First-principles data

reduced-density amorphous InGaZnO4 (ρ = 5.24 g cm⁻³), Zn atom (bonded to 5 O; 3.84 Å from the defect) at an O vacancy (charge +2; the missing O was bonded to 2 In, 1 Ga and 1 Zn; nearest metals Zn at 1.9 Å, Ga at 2.0 Å, In at 2.3 Å, In at 3.1 Å and In at 3.6 Å); LAK on r²SCAN geometries (remark: such values missed their lab check; a learned potential made the glass; includes a lasting rearrangement of the glass); quadrupole coupling C_Q of ⁶⁷Zn 8.3 MHz
amorphous gallium-zinc oxide (1:2 Ga:Zn), Zn atom (bonded to 4 O and 1 H; to 4 O without the defect; 1.79 Å from the defect) at interstitial H (charge -1; as H on metal; nearest metals Zn at 1.6 Å, Zn at 1.8 Å, Ga at 2.8 Å, Ga at 2.9 Å and Ga at 3.1 Å); r²SCAN (remark: such values missed their lab check; a learned potential made the glass; usually not the lowest form at this charge); quadrupole coupling C_Q of ⁶⁷Zn 10.3 MHz; field-gradient asymmetry η 0.35
amorphous oxide with a metal composition of In:Ga:Zn = 1:3:2, Zn atom (bonded to 4 O at 1.94 to 2.17 Å), no defects, quench #2; LAK on r²SCAN geometries (remark: such values missed their lab check; a learned potential made the glass); quadrupole coupling C_Q of ⁶⁷Zn 33.0 MHz
amorphous indium-zinc oxide (1:3 In:Zn), Zn atom (bonded to 4 O; 3.63 Å from the defect) at an O vacancy holding two H (charge +2; as one H on metal and a hydroxyl; the missing O was bonded to 1 In and 3 Zn; nearest metals Zn at 2.0 Å, Zn at 2.3 Å, Zn at 2.4 Å, In at 2.4 Å and Zn at 3.2 Å); HSE06 on r²SCAN geometries (remark: such values missed their lab check; a learned potential made the glass); quadrupole coupling C_Q of ⁶⁷Zn -18.3 MHz
amorphous In-Ga-Zn oxide (In:Ga:Zn = 5:1:6), Zn atom (bonded to 4 O; 3.78 Å from the defect) at an O vacancy (charge +2; the missing O was bonded to 1 In and 3 Zn; nearest metals Zn at 1.8 Å, Zn at 2.4 Å, Zn at 2.5 Å, Zn at 2.9 Å and In at 3.2 Å); r²SCAN (remark: such values missed their lab check; a learned potential made the glass); quadrupole coupling C_Q of ⁶⁷Zn 23.7 MHz; field-gradient asymmetry η 0.83
amorphous oxide with a metal composition of In:Ga:Zn = 3:1:2, Zn atom (bonded to 4 O at 1.96 to 2.08 Å), no defects, quench #3; LAK on r²SCAN geometries (remark: such values missed their lab check; a learned potential made the glass); quadrupole coupling C_Q of ⁶⁷Zn 16.6 MHz
amorphous oxide with a metal composition of In:Ga:Zn = 1:3:6, Zn atom (bonded to 4 O; 3.79 Å from the defect) at an O vacancy holding one H (charge +1; as H on metal; the missing O was bonded to 1 In, 2 Ga and 1 Zn; nearest metals Ga at 1.8 Å, Zn at 1.9 Å, In at 2.6 Å, Ga at 2.9 Å and Ga at 3.3 Å); r²SCAN (remark: such values missed their lab check; a learned potential made the glass; includes a lasting rearrangement of the glass); quadrupole coupling C_Q of ⁶⁷Zn 19.3 MHz; field-gradient asymmetry η 0.32
amorphous oxide with a metal composition of In:Ga:Zn = 2:2:1, Zn atom (bonded to 4 O; 3.21 Å from the defect) at interstitial H (charge -1; as H on metal; nearest metals In at 1.7 Å, Ga at 2.5 Å, Ga at 2.6 Å, Zn at 3.2 Å and Ga at 3.3 Å); LAK on r²SCAN geometries (remark: such values missed their lab check; a learned potential made the glass; usually not the lowest form at this charge; includes a lasting rearrangement of the glass); quadrupole coupling C_Q of ⁶⁷Zn 26.2 MHz